Calculated properties

- free-standing (101) slab of tetragonal (P42/nmc) HfO2 with 6 cation layers, indexed on a 3.6 × 3.6 × 5.2 Å cell, 1×2 cell, bare, doped with 1 Si for Hf per 89 Å² cell, dopants in the outermost cation layer: r2SCAN+rVV10 (remark: this method missed its lab check; the doped film is only metastable) segregation energy, E(Si at this site) − E(Si at slab center) -0.263 eV per Si
- amorphous InGaZnO4 cooled from the melt at 270 K/ps, O atom (bonded to 2 In, 1 Ga and 1 Zn; 3.88 Å from the defect) at an O vacancy holding one H (charge +1; as H on metal; the missing O was bonded to 2 In and 1 Zn; nearest metals Zn at 1.9 Å, In at 2.1 Å, In at 2.3 Å, Ga at 3.2 Å and Ga at 3.3 Å): HSE06 on r2SCAN geometries (remark: such values missed their lab check; a learned potential made the glass) C_Q(¹⁷O) 1.83 MHz
- H atom transfer from adsorbed SiHCl to the Si-terminated (112) surface of tetragonal MoSi2, leaving SiCl*: harmonic transition-state theory on optB88-vdW//rev-vdW-DF2 (remark: the same calculation in rev-vdW-DF2 missed its lab check on barriers; the barrier may be too low, as DFT didn't follow the whole path) log10 of the forward rate constant in s⁻¹ at 200 °C 6.3, log10 of the forward rate constant in s⁻¹ at 300 °C 7.5, log10 of the forward rate constant in s⁻¹ at 400 °C 8.3
- wurtzite AlN containing 16.7 at.% lutetium relative to total cations, (0001)-oriented film at -2% biaxial strain, single Al40Lu8N48 special quasirandom structure: DFT (r2SCAN) (remark: the same calculation in r2SCAN+rVV10 missed its lab check) optical dielectric constant normal to the c-axis 4.60, ε∞ parallel to c 4.79
- reaction Mo(Cp)* → Mo* + (Cp)* on Mo(110) precovered with 10.7 O per nm², 1.12 nm² surface supercell: RPBE//rev-vdW-DF2 (remark: this method puts whole depositions too far uphill; the layer rearranges into a higher form than its reference, and a lower one may exist; the layer has a lower arrangement that the search missed) energy change of the surface reaction, each species adsorbed on its own 1.69 eV
- TiPt8 in I4/mmm, no. 139, at the r2SCAN equilibrium geometry: DFT (r2SCAN) product of bulk resistivity and electron mean free path for current along a, with constant mean free path 7.88 ×10⁻¹⁶ Ω m², ρ₀λ product along c (constant mean free path approximation) 7.01 ×10⁻¹⁶ Ω m², resistivity × mean free path (constant MFP, based on direction-averaged conductivity) 7.57 ×10⁻¹⁶ Ω m²
- the Σ3 (77-5)/(-1 -1 11)[1-10] asymmetric tilt grain boundary in fcc Ag: RPBE (remark: not checked against measurements; may depend on the cell's size) W_sep (work of separation) 0.96 J/m²
- Aurivillius-phase SrBi2Ta2O9 in Cmc2_1, no. 36, Sr-site Ca, μi = μi(pure element) for every species: rev-vdW-DF2 with HSE06 band edges (remark: not checked against measurements) midgap formation energy 0.10 eV, ground-state defect charge for EF − EV = Eg/2 0.00 e
- pristine copper (111) substrate, C atom (in C8H8O2Ru; bonded to H, 2 C and Ru; one of 4 alike) of reacted tricarbonyl(1,3-cyclohexadiene)ruthenium (split into C8H8O2Ru (on Cu) and CO (on Cu)), adsorbed at a surface density of 1.14 × 10¹⁴ per cm²: r2SCAN ΔSCF on r2SCAN+rVV10 geometries (remark: its lab check passed, but had no case like this; other products may be lower) C 1s binding energy (referenced to the Fermi level, calibrated to one measured line) 283.91 eV
- clean Si-Co-Si trilayer-terminated CoSi2(111), C atom (bonded to H, N and C) of intact adsorbed pyrrole, adsorbed at a surface density of 0.91 × 10¹⁴ per cm²: r2SCAN ΔSCF on r2SCAN+rVV10 geometries (remark: its lab check passed, but had no case like this) C 1s binding energy (referenced to the Fermi level, calibrated to one measured line) 285.09 eV
- a free-standing (011) film of 8 cation layers cut from polar orthorhombic (Pca21) Hf0.5Zr0.5O2, polar axis c, Hf and Zr in alternate planes, 1×2 cell, with 1 × (O²⁻ added on the positive face and O²⁻ taken off on the negative face) per 75 Å² cell: one-shot HSE06 on r2SCAN+rVV10 orbitals and geometries (remark: not checked against measurements) specific surface energy (mean of both faces) 1.54 J/m², energy above the bulk monoclinic (P21/c) polymorph 515.6 meV per cation, bulk energy of the parent phase with respect to monoclinic P21/c bulk 66.1 meV per cation
- ZnO, complex of Zn-site Cu and the O vacancy, charge +2, spin 1/2, about Cs symmetry, nucleus: O with 1 Cu at 1.85 Å and 3 Zn at 1.97 to 2.02 Å, 1.85 Å from the atom with the most spin, mean of 2 alike: DD-PBE0 on HSE06 geometries isotropic hyperfine parameter a for ¹⁷O -13.7 MHz, ¹⁷O axial hyperfine parameter b with A∥ = a + 2b -13.0 MHz, ¹⁷O NQCC -1.18 MHz, atomic spin population (Voronoi partitioning) 0.071 electrons
- the reaction Mo(PF3)5* → Mo(PF3)4* + PF3* on Si-terminated Mo3Si(110): rev-vdW-DF2 (remark: this method missed its lab check; a ligand is bound by another atom than usual) barrier height from the adsorbed reactant to the transition state 0.01 eV
- wurtzite GaN containing 33.3 at.% lanthanum relative to total cations, zero pressure, one Ga32La16N48 SQS: r2SCAN+rVV10 V per cation 28.14 Å³, lattice parameter ratio c/a 1.609, mean u parameter 0.3803
- SnS2 (top)/GaSe (bottom) bilayer with antiparallel orientation and AbbA BaC stacking, bottom-up stacking notation, uppercase anions, strained into a commensurate 1×1 cell: rev-vdW-DF2 (remark: not checked against measurements; sensitive to the choice of valence shells) interlayer distance between facing atomic planes 3.090 Å
- 4H-SiC in P6_3mc, no. 186, Si-site Be, 2b site, CN = 4 (C), d_avg = 1.89 Å: hybrid DFT (HSE06) (remark: a lower state may be missing) highest stable charge state 0.00 e, lowest stable charge state q -2 e
- Si(100)-(2×1), with one H on each dimer atom, C atom (in CH3O2; bonded to 2 H and 2 O) of reacted HCOOH (turned into CH3O2 (with H from the slab, on Si)), coverage 0.85 per nm²: HSE06 ΔSCF on r2SCAN+rVV10 geometries (remark: not checked against measurements; other products may be lower) C 1s CLS (ref. C bonded to H and 2 O in HCOOH gas) -3.28 eV
- wurtzite AlN containing 25 at.% scandium relative to total cations, (0001)-oriented film at +1% biaxial strain, single Al36Sc12N48 special quasirandom structure: DFT (PBEsol) (remark: not checked against measurements) lattice parameter a 3.259 Å, lattice parameter c 4.930 Å
- an extra Mo atom in amorphous HfAl2O5, charge +5, mean over cells' lowest sites: DFT (r2SCAN) (remark: this method missed its lab check; a learned potential made the glass) nearest-neighbor distance of Mo 1.85 Å
- β-Si3N4(0001) with 6.0 NH2/nm² and 6.0 NH/nm², band of the antisymmetric N-H stretch of hydrogen-bonded NH2 bonded to Si (one mode per cell) at the reacting site after the step N-H* + Hf(NEtMe)4 → N-Hf(NEtMe)3* + HNEtMe, 1.5 nm² supercell: r2SCAN+rVV10 (remark: the product may have lower forms) average length of the stretching bonds 1.011 Å, Cartesian spring constant between the bonded atoms along the internuclear axis 41.6 eV/Å², H-bond contact distance between H and N 2.22 Å
- c-In2O3, vacancy-assisted diffusion of substitutional Cl on O sites, path: the lowest for long-range travel, charge +3: hybrid DFT (HSE06) (remark: not checked against measurements) activation energy for migration 2.06 eV
- cubic Y2O3 in Ia-3, no. 206, O vacancy, M_tot = 0 μ_B at q = +2, M_tot = 1 μ_B at q = +1: r2SCAN + one-dimensional multiphonon theory with HSE06 coupling (remark: the host also self-traps holes; other routes probably dominate; such values missed their lab check badly, and real capture can be far faster) hole-capture cross section of the +1 charge state at room temperature, direct multiphonon process 1.7e-24 cm²
- gas-phase dissociation Cu(acac)(C2H4) → Cu(C2H4) + acac, acac: acetylacetonato: r2SCAN-D4//ωB97X-D3(BJ) (remark: not checked against measurements) bond dissociation energy at 0 K 5.04 eV
- MnCl(CO)4⁻ + CO channel of dissociative attachment to MnCl(CO)5 in the gas phase: B2GP-PLYP-D3(BJ)//ωB97X-D3(BJ) (remark: not checked against measurements; spin-contaminated) thermochemical reaction threshold ΔE(0 K) -0.61 eV
- amorphous Al2O3 sandwiched between Mo(110) electrodes with 6.2 additional O atoms/nm², O atom (bonded to 2 Al at 1.86 to 1.91 Å and 2 Mo at 2.10 to 2.37 Å; 1.7 Å into the amorphous Al2O3 from the electrode's outer plane) in a stack: r2SCAN ΔSCF (remark: atoms' shifts narrowly missed their lab check; one small model of the interface; the stack has a lower, rebuilt form; the shift's zero is unsure by a few tenths of an eV) O 1s core-electron binding energy shift (ΔCEBE), zeroed at the mean for amorphous Al2O3 lying 3 to 5.5 Å from the metal -1.21 eV
- gas-phase reaction AlMe2(O2CH) → AlHMe2 + CO2: CCSD(T)//PBE0-D3(BJ) (remark: not checked against measurements) ΔH(298 K) of reaction 188.2 kJ mol⁻¹
- wurtzite GaN co-doped with Ca (8.33% of cation sites) and Hf (8.33% of cation sites), (0001)-oriented film at -2% biaxial strain, single Ga40Ca4Hf4N48 special quasirandom structure: DFT (PBEsol) (remark: not checked against measurements) ε11^S (static, ⊥ c) 10.49, low-frequency dielectric constant for E ∥ c, clamped cell 12.59
- gas-phase reaction ZrCl(NMe2)3 → ZrCl(NMe2)2 + NMe2: PBE0-D3(BJ) d(Zr-N) to the leaving ligand in the reactant 2.021 Å, total Wiberg-Mayer bond order to the leaving ligand 1.03, relaxed bond stiffness (inverse compliance) of the bond being cleaved 305 N/m, QTAIM charge of the leaving ligand in the reactant -0.55 e, electronic dissociation energy with fragments kept at their geometries in the reactant 402 kJ mol⁻¹
- gaseous NFBr2, name: dibromofluoroamine: CCSD(T)//ωB97X-D3(BJ) first vertical ionization energy 10.53 eV
- perovskite-type SrTiO3/BaZrO3 superlattice with (111) interfaces, 3 and 1 cation planes in turn, stress-free, space group R3, pseudocubic axes a ≤ b ≤ c, single domain at 0 K and fixed strain: r2SCAN+rVV10 with PBEsol's Born charges and ε∞ (remark: this method missed its lab check; functionals disagree on how polar it is; the cell is polar, so this may be a frozen ferroelectric's response; omits the quantum motion that keeps real SrTiO3 non-polar) mean static relative permittivity 485, ε⊥(ω = 0) normal to the layers 214, εs along a 510, static κ along the b axis 460, static permittivity εc 484
- Cr substitutional at the Mo site of freestanding single-layer 2H-MoTe2: hybrid DFT (HSE06) (remark: the defect holds the carrier little better than the perfect sheet does; such values missed their lab check) trap level Et − Ev (-/2-) 1.68 eV, trap depth Ec − Et (-/2-) -0.11 eV, ε(-1/-2) vs. vacuum -3.54 eV
- reaction RhO(chd)* → Rh(chd)* + O* on Rh(111), chd: 1,3-cyclohexadiene: RPBE//rev-vdW-DF2 (remark: this method puts whole depositions too far uphill) energy change of the surface reaction, each species adsorbed on its own -0.41 eV